First-principles data

SrOBr in No. 12, on the lattice of CaOBr; LDA; min. optical phonon freq. at Γ (imag. as negative) 62.05 cm^-1
Be₃ZnSe₄ in No. 215, at 10 GPa; DD-RSH-CAM; computed smallest valence-to-conduction band gap at the same k-point 3.767 eV
LuAlO₃ in No. 74; rev-vdW-DF2; V/N 10.1 Å³/atom
GaAl₃P₂As₂ in No. 25, at 3 GPa; PET-MAD-S 1.6 (machine-learned potential); V/N 20.8 Å³/atom